Computed values

Calculations on a neutral missing O atom in M'-LuO4Ta with r2SCAN meta-GGA yield a change of the net moment by a vacancy of 0.00 μB. With r2SCAN meta-GGA, we obtain for lithium magnesium aluminum oxide (LiMgAlO3) (#44) an energy of formation of -2.92 eV per atom. With our DFT code (LDA, charged gate), we obtain for the CN–Si1Ge1–Br layer stretched by 2% and carrying 2.5×10¹³ excess electrons per cm² a Stark shift of the gap of -35 meV. With r2SCAN+rVV10, we obtain for Tl2CdCl4 (P21/m) a net moment of 0.00 μB per atom. With r2SCAN+rVV10, we obtain for AlITe (#58) a density of 4.33 g/cm³, an energy above competing phases of 7 meV/atom and a cohesive energy of 3.21 eV/atom. With r2SCAN+D4, we obtain for TiOF (P21/c) (remark: the magnetic order is undecided) a largest atomic moment of 0.68 μB, a magnetisation of 0.34 T and a lead of parallel spins over the best other order of 2 meV per magnetic atom. Calculations on calcium platinum antimonide (Ca5Pt2Sb) (#140) with r2SCAN meta-GGA yield a net moment of 0.00 μB per atom. With r2SCAN meta-GGA, we obtain for ruthenium zinc silicide (Ru2ZnSi2) (#139) a density of 8.28 g/cm³, an energy above competing phases of -10 meV/atom, a cohesive energy of 5.23 eV/atom and a states at Fermi level of 0.23 per eV per atom. With DFT (PBE), we obtain for the HSi–Si(CH3) dimer structure (ε = −0.5%) a strain and crowding energy of 0.09 eV per dimer and an ionisation energy of 4.06 eV. With r2SCAN meta-GGA, we obtain for Ge2LiN3 (#36) an energy of formation of -0.45 eV per atom. Calculations on ⅓ As + ⅓ F + ⅓ Sb on Ge(111) at +3% strain with VASP (PBE) yield a grafting energy of -0.306 eV per site. With GW (G₀W₀@r2SCAN), we obtain for calcite-type BGaO3 (start: r²SCAN) a computed band gap of 7.27 eV.